Computed values

BaScPd2Sb2 [P-3m1] / LAK / density of states within about 0.2 eV of the Fermi energy 0.377 states/eV per atom
Ti4NiGaN2 [#187], ε_[1-100] = -1.5%, uniaxial / PBEsol / density of states within about 0.2 eV of the Fermi energy 0.697 states/eV per atom / strain energy 2.295 meV per atom / uniaxial stress σ (positive in tension) -3.860 GPa